Simulation summary

r2SCANh gives Zn2SiO4 phase IV a calculated minimum direct energy gap of 4.35 eV, a D_calc of 4.62 g/cm³ and a decomposition energy (negative if stable) of 47 meV/atom. Measurements on Zn2SiO4 (willemite, R-3) find a band gap of 5.4 eV and a density of 4 g/cm³ (specific gravity of mineral).
anisotropic Eliashberg theory in r2SCAN predicts that Ge1 S3 Sc4 (R-3m) (spin-orbit: if heavy) has a superconducting transition temperature from anisotropic Eliashberg theory in r2SCAN, including any correction for spin-orbit coupling of 2.4 K.
DFT (r2SCAN) predicts that S1 Te1 Zn2 (I-42d) has a lattice thermal conductivity along the most conductive direction at 300 K (BTE, r2SCAN) of 14.24 W/(m K).
DFT (r2SCAN) predicts that O4 Rb2 Zn3 (C2/c) has a volume of 15.4 Å3/atom.
r2SCAN, with independent particles predicts that Sn3 Y5 (P63/mcm) (gap: HSE06) has a thickness needed to block 193 nm light to OD 3 of 48 nm, a film n at 193 nm of 1.29 and a film k at 193 nm of 2.31.
r2SCAN0 predicts that As1 Cu1 O4 (C2/c) has a bandgap calculated with the r²SCAN0 hybrid functional of 3.73 eV.
hybrid DFT (HSE06) predicts that Ba1 O6 Sb2 (P-31m) (temperature: 300) has a HSE06 lattice thermal conductivity κ_lat in the c direction at 300 K from the phonon Boltzmann equation of 3.77 W/(m K).
DFT (r2SCAN) predicts that the (110) surface of Ni2Ru (Immm) has a γ_surf of 2.20 J/m^2.
phonons alone in PBEsol, at 300 K gives HfZr3N4 (P-3m1) an electron mean free path at 300 K of 20.0 nm.
r2SCAN+rVV10 predicts that Bi2 Cs2 S5 Zn1 (Pnma) has a heat of formation of -0.96 eV/atom.
r2SCAN, from the elastic constants gives Ba1 O8 P2 Ti1 (C2/c) a v_L (polycrystal) of 5.77 km/s, a v_t (polycrystal) of 3.39 km/s and a Debye temperature θ_D calculated from elastic constants of 453 K.
Boltzmann equation in PET-MAD, on a structure that the potential relaxed and DFT didn't, with Y's mass set to 178.5 predicts that C1 N2 O2 Y2 (P-3m1) (temperature: 300, mass of: Y, mass: 178.5) has an off-diagonal share of the phonon thermal conductivity at 300 K (BTE, machine-learned force field, mass of one atomic species changed) of 2.37 %, a proportion of heat-carrying phonon scattering due to 4-phonon interactions at 300 K (Peierls-Boltzmann equation, machine-learning force field, one element assigned a different mass) of 10.2 %, a phonon MFP at 50% κ_L accumulation at 300 K from the MLIP-based BTE with the atomic mass of one element modified of 30.5 nm, an a-axis lattice thermal conductivity at 300 K (BTE, machine-learned potential, atomic mass of one element modified) of 9.91 W/(m K), a BTE-calculated LTC along the b axis at 300 K using a machine-learned force field with one element assigned a different mass of 9.91 W/(m K) and a MLIP-based κ_ph parallel to c at 300 K from the Peierls–Boltzmann equation, with one element assigned a different atomic mass of 6.49 W/(m K).
DFT (r2SCAN) gives Tc3 Ti2 (I4/mmm) an electron–phonon coupling constant times mean square phonon energy (r2SCAN, including any spin–orbit correction) of 134 meV² and an ω_log (r2SCAN, with any SOC correction) of 23.3 meV.
DFT (r2SCAN) predicts that a (120)-oriented B4 Mo3 Ti1 V2 surface (Amm2) has an electron work function of 4.58 eV.
anisotropic Eliashberg theory in r2SCAN predicts that anti-CdI2-type Ti2O has a T_c (anisotropic Eliashberg, r2SCAN) of 0.0 K.
DFT (r2SCAN) gives Ge2 H4 Mg3 O9 (P31m) a volume of 10.6 Å3/atom.
DFT (r2SCAN) predicts that Ca1 O3 Sr2 (P-3m1) has a volume of 16.0 Å3/atom.
Boltzmann equation in r2SCAN gives Mg4 S1 Se3 (R3m) an anisotropy factor κ_lat(max)/κ_lat(min) at T = 300 K from the BTE with the r2SCAN meta-GGA of 1.48, a smallest principal value of the lattice thermal conductivity tensor at 300 K from the Boltzmann transport equation with r²SCAN of 12.91 W/(m K), a mean phonon Γ/ω (r2SCAN, 300 K) of 0.7 % and a lattice thermal conductivity (κ_xx + κ_yy + κ_zz)/3 at 300 K (r2SCAN, BTE) of 17.07 W/(m K).
DFT (r2SCAN) gives C15 NaPt2 a D_calc of 12.98 g/cm³, a decomposition energy (negative if stable) of -195 meV/atom, an atomization energy per atom of 4.58 eV/atom and a total density of states (TDOS) at E_F of 0.35 per eV per atom.
hybrid DFT (HSE06) gives H3 Li1 Mg1 (R3c) an ω_max(Γ) in HSE06 without LO-TO splitting of 1423 1/cm, an IR intensity of the strongest mode (HSE06) of 2135 km/mol per formula unit, a total IR intensity per unit volume (HSE06) of 187.83 km/mol per Å³ and a HSE06 intensity of the strongest IR band as a share of the total IR intensity of 24 %.
HSEsol predicts that Li2ZnF4 (Imma) has a magnetic moment per atom of 0.00 Bohr magnetons per atom.
DFT (r2SCAN) predicts that Fe2 Ga3 Mn4 (P-3m1) has a shear modulus of 45 GPa and an elastic modulus of 118 GPa.
optB88-vdW gives Ag1 F4 O1 V1 (P21/c) a magnetic moment per atom of 0.00 Bohr magnetons per atom.
r2SCAN+rVV10 gives Ca1 O4 Se1 (I41/a) a volume of 12.2 Å3/atom.